DFT results

| crystal | case | theory | remark | calculated mean energy of the lowest minority-spin impurity band in the gap (above the valence band edge) [eV] | calculated bottom of the lowest minority-spin impurity band in the gap (above the valence band edge) [eV] | calculated top of the lowest minority-spin impurity band in the gap (above the valence band edge) [eV] | electron occupation of the lowest spin-down (minority) impurity band in the gap [%] | share on Al of the lowest minority-spin impurity band in the gap [%] | lowest minority-spin in-gap IB weight on Al's neighbors [%] |
|---|---|---|---|---|---|---|---|---|---|
| Al-doped 3C-SiC (F-43m, 7.6×10²⁰ cm⁻³, 1.56% of C sites substituted) | periodic dopants in the neutral charge state, lattice vectors of the r2SCAN-relaxed undoped host, spin-orbit effects omitted | r²SCAN | not checked against measurements | 1.13 | 0.98 | 1.58 | 96 | 20 | 33 |